First-principles data

| Crystal | Case | Method | Remark | Result |
|---|---|---|---|---|
| gas-phase dissociation 1-C6H12 → CH2CHCH2CH2 + C2H5 | parent molecule: 1-hexene | r²SCAN-D4//ωB97X-D3(BJ) | not checked against measurements | BDE at 0 K 3.32 eV |
| gas-phase reaction CH3N(CH3)CH2CH2NCH2 → CH3N(CH3)CH2CH2 + CH2N | - | optB88-vdW//PBE0-D3(BJ) | not checked against measurements | heat of reaction, ΔH, at 298 K 292.5 kJ mol⁻¹ |